{"formula": "Ba3HfZr2O9", "sg": "Cmmm", "case": "+3% biaxial strain in the (001) plane, other dimensions held", "xc": "DFT (PBE)", "electron effective mass [m0]": 0.50}
{"formula": "Al₂ScInN₄", "sg": "P2/m, No. 10", "case": "+0.8% uniaxial strain along [001]", "xc": "DFT (PBEsol)", "remark": "doubtful", "electron effective mass [m0]": 0.54}
{"formula": "Pb₂HfGeN₄", "sg": "Cm, No. 8", "xc": "DFT (PBE)", "electron effective mass [m0]": 0.55}
{"formula": "ThTi₂O₆", "sg": "C2/c, No. 15", "case": "+0.5% uniaxial strain along [010]", "xc": "r2SCAN meta-GGA", "electron effective mass [m0]": 3.09}
{"formula": "Tl₂LiSbI₆", "sg": "Fm-3m, No. 225", "case": "on the lattice of Cs2LiSbI6", "xc": "r2SCAN meta-GGA", "electron effective mass [m0]": 0.38}
{"formula": "Sc4Al3N7", "sg": "R-3m", "case": "-4.5% biaxial strain in the (0001) plane", "xc": "r2SCAN meta-GGA", "electron effective mass [m0]": 0.36}
{"formula": "cubic Pb₂LuNbO₆", "xc": "DFT (PBE)", "electron effective mass [m0]": 0.27}
{"formula": "vacancy-ordered double perovskite Rb₂PtBr₆", "case": "on the lattice of K2PtBr6", "xc": "GLLB-SC", "electron effective mass [m0]": 0.56}